Calculated properties

Cleavage through a sheet of Y on Rh sites in the (111) plane of Rh [No. 225] (yttrium sheet concentration 4.0/nm², equivalent to 1 in every 4 primitive planar cells, neutral supercell, split at an interlayer distance of 2.19 Å) was studied in r2SCAN+rVV10 on r2SCAN geometries (remark: not checked against measurements; r2SCAN probably overstates the clean faces' magnetism), where its change in the rigid work of separation per Y atom (from the pure crystal's) equals -0.77 eV, its peak traction (in rigid separation, estimated at r2SCAN's peak opening) equals 31.4 GPa and its relative change in the peak traction (from the pure crystal's, estimated at r2SCAN's peak opening) equals -15.4 %.